First-principles data

crystal, case, theory, remark, result
the reaction H2* → 2 H* on Rh(211) precovered with 5.6 Cl per nm², 1.07 nm² cell, r2SCAN+rVV10//rev-vdW-DF2, not checked against measurements; the slab's lower magnetic state isn't used, "surface reaction energy ΔE, each adsorbate in its own cell -0.54 eV"
amorphous SiO2 of low density, "reaction Si-O + HCl → Si-Cl + H-O of one molecule with one Si-O bond, at one 1.62 Å bond picked as typical, with the attacked Si bonded to 4 O, and the leaving O to 2 Si at an angle of 123° to the bond", rev-vdW-DF2 on r2SCAN+rVV10 geometries, the same calculation in r2SCAN+rVV10 missed its lab check on reaction energies; the glass is a bond-switching model, product-state energy with the free molecule plus empty glass as the zero of energy (negative = more stable) 0.77 eV
the reaction AlH(CH3)2* → Al(CH3)2* + H* on Al/Ni-terminated NiAl(110) precovered with 2.4 (Cp) per nm², 1.64 nm² cell, rev-vdW-DF2, "this method puts whole depositions too far uphill; the layer rearranges into a higher form than its reference, and a lower one may exist; the search may have missed a lower arrangement of the layer", "surface reaction energy ΔE, each adsorbate in its own cell -0.08 eV"
CH3CH2CH2(ads) → CH3CH2CH(ads) + H(ads) on the Ir(100) surface, -, rev-vdW-DF2, not checked against measurements, "surface reaction energy ΔE, each adsorbate in its own cell -0.50 eV"
"hydroxylated m-ZrO2(-111) (2.3 terminal OH, 2.3 bridging OH and 2.3 H2O per nm²)", "reaction O-H* + MgCp2 → O-Mg(C5H5)* + CpH (first ligand exchange), surface supercell of 1.33 nm²", ωB97M-V//r2SCAN+rVV10, not checked against measurements, "reaction energy after desorption of the gaseous product, relative to the separated reactants -1.55 eV; energy of reaction from isolated reactants to adsorbed products, before any product desorbs -1.84 eV; E_des of the gaseous product 0.29 eV"
reaction ZrCp2Cl2* + Al(C2H5)3* → Al(C2H5)3Cl* + ZrCp2Cl* on Al-terminated D023-ZrAl3(110), -, optB88-vdW//rev-vdW-DF2, this method puts whole depositions too far uphill, "surface reaction energy ΔE, each adsorbate in its own cell -0.19 eV"
Al2SiO5 with an amorphous structure, "reaction Al-O + HCl → Al-Cl + H-O of one molecule with one Al-O bond, search over bonds of this kind, lowest result", r2SCAN on r2SCAN+rVV10 geometries, the same calculation in r2SCAN+rVV10 missed its lab check on reaction energies; a learned potential made the glass; the search is unsure in glasses with a metal; the attacked bond doesn't fully break, product-state energy with the free molecule plus empty glass as the zero of energy (negative = more stable) -0.85 eV
β-Si3N4(0001) with NH2 at 6.0 × 10¹⁴ cm⁻² and NH at 6.0 × 10¹⁴ cm⁻², "reaction N-Zr(NMe2)3* + N2H4 → N-Zr(NMe2)2(NHNH2)* + HNMe2 (co-reactant's ligand exchange; following N-H* + Zr(NMe2)4 → N-Zr(NMe2)3* + HNMe2; the grafted Zr is bonded to one NH and one NH2 of the surface), simulation cell of area 1.50 nm²", HSE06-D3(BJ)//r2SCAN+rVV10, not checked against measurements, ΔE from infinitely separated reactants to infinitely separated products -0.15 eV; E(separated products) − E(separated reactants) at the best site found -0.34 eV; E(adsorbed products before desorption) − E(separated reactants) -0.16 eV; desorption energy E_des of the gaseous product 0.01 eV
"Ti(CH3)Cl3(ads) → Ti(CH3)Cl2(ads) + Cl(ads) on C54-TiSi2(131) (Si/Ti termination, a < b < c)", -, optB88-vdW//rev-vdW-DF2, this method puts whole depositions too far uphill, "surface reaction energy ΔE, each adsorbate in its own cell -0.95 eV"
"fluorinated α-Al2O3(1-102), with 8.2 terminal F and 8.2 bridging F per nm²", "etch step *AlF3 + *O + HF(g) + HF(g) → *AlF3-F + *O-H + HF(g), where F is shared with Al (HF splitting its H-F bond over AlF3 and O, with a second HF as the proton's relay), cell area 1.22 nm²", HSE06-D3(BJ)//r2SCAN+rVV10, "not checked against measurements; the surface is metastable, as it has a lower form", ΔEr from isolated reactants to desorbed products -1.30 eV
amorphous La2Si2O7, "reaction La-O + NH3 → La-NH2 + H-O of one molecule with one La-O bond, mean over 3 typical bonds", rev-vdW-DF2 on r2SCAN+rVV10 geometries, the same calculation in r2SCAN+rVV10 missed its lab check on reaction energies; a learned potential made the glass; the search is unsure in glasses with a metal; at some sites the attacked bond doesn't fully break; at some sites it includes a lasting rearrangement of the glass, product-state energy with the free molecule plus empty glass as the zero of energy (negative = more stable) 1.23 eV
reaction CoCl2* + Si* → CoCl* + SiCl* on Co/Si-terminated CoSi2(110), -, rev-vdW-DF2, this method puts whole depositions too far uphill, "surface reaction energy ΔE, each adsorbate in its own cell -1.29 eV"
"Ge(001)-(2×1):H surface, apart from the reacting sites", "reaction GeH2* → Ge* + H2(g) (elimination from an adsorbed fragment; the group's H leaves with one of its own H atoms) bridging the two atoms of one dimer (Ge and Ge), surface supercell of 2.56 nm²", rev-vdW-DF2//r2SCAN+rVV10, not checked against measurements; the surface rearranged as it relaxed, "ΔE_rxn (separated products) 0.32 eV; reaction energy to the adsorbed products, before desorption 0.29 eV; E_des of the gaseous product 0.04 eV"
reaction SiCl* + H* → HCl* + Si* on Ni/Si-terminated NiSi(010) (axes b < a < c), -, optB88-vdW//rev-vdW-DF2, not checked against measurements, "surface reaction energy ΔE, each adsorbate in its own cell 1.63 eV"
"surface reaction CH3CHCHC* → CH2CHCHC* + H* over η2-CuAl(001) (Al/Cu termination, b < c < a setting)", -, optB88-vdW//rev-vdW-DF2, not checked against measurements, "surface reaction energy ΔE, each adsorbate in its own cell -0.08 eV"
La2O3 with an amorphous structure, "reaction La-O + CH3OH → La-OCH3 + H-O of one molecule with one La-O bond, at one 2.37 Å bond chosen for a low-lying TS, where the attacked La has 5 O neighbors and the leaving O has 4 La, at 103°, 112° and 139° to the bond", PBE0-D3(BJ) on r2SCAN+rVV10 geometries, the same calculation in r2SCAN+rVV10 missed its lab check on reaction energies; a learned potential made the glass; other bonds change too; the search is unsure in glasses with a metal; the molecule falls apart with no barrier; the attacked bond doesn't fully break, product-state energy with the free molecule plus empty glass as the zero of energy (negative = more stable) -0.87 eV
W(110) bearing 0.9 terrace Cl per nm², "etch step *WCl2 + *Cl → WCl3(g) (the W is an adatom, and takes Cl from the terrace), cell area 1.13 nm²", rev-vdW-DF2//r2SCAN+rVV10, not checked against measurements; its electronic state is in doubt, "reaction energy to the adsorbed products, before desorption 0.91 eV"
"Si(110), with one H on each top Si atom", "etch step (*Si)(*SiH)2Si• + ClF3(g) → (*Si)(*SiH)2SiF + ClF2(g) (the dangling bond taking F from ClF3), 1.25 nm² cell", r2SCAN+rVV10, not checked against measurements; other bonds change too, ΔE_rxn from isolated reactants to adsorbed products (before desorption) -6.27 eV
isomerization of adsorbed cyclo[C(CH3)(NCH3)N(CH3)SiH] to adsorbed SiHN(C(CH3)(NCH3))(CH3) on the (111) facet of Ni, -, r2SCAN+rVV10//rev-vdW-DF2, not checked against measurements, "surface reaction energy ΔE, each adsorbate in its own cell -0.78 eV"
reaction of adsorbed HCOOH with adsorbed F to give adsorbed HCOO and adsorbed HF on Mo(321) pre-covered with 10.8 F atoms per nm², A = 1.11 nm², RPBE//rev-vdW-DF2, not checked against measurements, "surface reaction energy ΔE, each adsorbate in its own cell 0.11 eV"
reaction Mo(cyclo[CCHCHCHCH])* → Mo* + cyclo[CCHCHCHCH]* on Mo/N-terminated β-Mo2N(001), -, RPBE//rev-vdW-DF2, this method puts whole depositions too far uphill, "surface reaction energy ΔE, each adsorbate in its own cell 1.02 eV"
Pt(CH2CHCH2)(ad) + H(ad) → Pt(ad) + CH3CHCH2(ad) on Pt(111), -, rev-vdW-DF2, this method puts whole depositions too far uphill, "surface reaction energy ΔE, each adsorbate in its own cell 0.50 eV"
the reaction Hf(NH3)CpCl* → HfCpCl* + NH3* on Hf/N-terminated HfN(100), -, RPBE//rev-vdW-DF2, this method puts whole depositions too far uphill, "surface reaction energy ΔE, each adsorbate in its own cell -0.70 eV"
Ge(001) surface with a 2×1 surface unit cell and H termination, "reaction GeH4(g) + H* → GeH3* + H2(g) (exchange with a surface group; the molecule's Ge atom gives one of its own H atoms to the leaving group, and takes the surface's) at a surface Sn atom next to Ge, surface supercell of 2.56 nm²", ωB97M-V//r2SCAN+rVV10, not checked against measurements; the path's product lies well above the lowest, "reaction energy after desorption of the gaseous product, relative to the separated reactants 0.78 eV; energy of reaction from isolated reactants to adsorbed products, before any product desorbs 0.69 eV; E_des of the gaseous product 0.08 eV"
CHNH2(ads) → CNH2(ads) + H(ads) on Al-terminated Ni2Al3(10-11), -, rev-vdW-DF2, not checked against measurements, "surface reaction energy ΔE, each adsorbate in its own cell 0.06 eV"
AlN with an amorphous structure, "reaction Al-N + H2S → Al-SH + H-N of one molecule with one Al-N bond, at one 1.81 Å bond picked for a low transition state and for a low product, with the attacked Al bonded to 4 N, and the leaving N to 4 Al at angles of 86°, 109° and 126° to the bond", r2SCAN on r2SCAN+rVV10 geometries, the same calculation in r2SCAN+rVV10 missed its lab check on reaction energies; a learned potential made the glass; other bonds change too; the search is unsure in glasses with a metal; the attacked bond doesn't fully break, product-state energy with the free molecule plus empty glass as the zero of energy (negative = more stable) 0.68 eV
CH2C* dissociation into CH2* and C* on the Al/Co-terminated CoAl(110) surface, -, optB88-vdW//rev-vdW-DF2, not checked against measurements, "surface reaction energy ΔE, each adsorbate in its own cell 0.63 eV"
reaction Al(dmap)(CH3)* → Al(CH3)* + dmap* on Al/Cu-terminated θ-CuAl2(101), dmap: 1-dimethylamino-2-propoxide, optB88-vdW//rev-vdW-DF2, this method puts whole depositions too far uphill, "surface reaction energy ΔE, each adsorbate in its own cell 0.55 eV"
"hydrogenated amorphous silicon carbide (a-SiC:H, 42 at.% H, Si40C44H60 cell)", "reaction Si-C + CH3OH → Si-OCH3 + H-C of one molecule with one Si-C bond, at one 1.88 Å bond picked as typical, with the attacked Si bonded to 3 C and 1 Si, and the leaving C to 2 H and 2 Si at angles of 101°, 113° and 116° to the bond", rev-vdW-DF2 on r2SCAN+rVV10 geometries, the same calculation in r2SCAN+rVV10 missed its lab check on reaction energies; the glass is a bond-switching model, product-state energy with the free molecule plus empty glass as the zero of energy (negative = more stable) 0.51 eV
reaction CoCp2* + O* → Co(Cp)* + cyclo[CH(O)CHCHCHCH]* on Co(0001), -, r2SCAN+rVV10//rev-vdW-DF2, this method puts whole depositions too far uphill, "surface reaction energy ΔE, each adsorbate in its own cell -0.95 eV"
reaction Hf(N(CH3)2)(Cp)* → Hf(N(CH3)2)* + (Cp)* on Si-terminated HfSi(210) (axes b < c < a), -, optB88-vdW//rev-vdW-DF2, this method puts whole depositions too far uphill, "surface reaction energy ΔE, each adsorbate in its own cell 1.46 eV"
CH2* → CH* + H* on the Si-terminated MnP-type RhSi(011) surface (b < a < c setting) with 12.6 Si nm⁻² preadsorbed, A = 1.58 nm², RPBE//rev-vdW-DF2, not checked against measurements; the search may have missed a lower arrangement of the layer, "surface reaction energy ΔE, each adsorbate in its own cell -0.32 eV"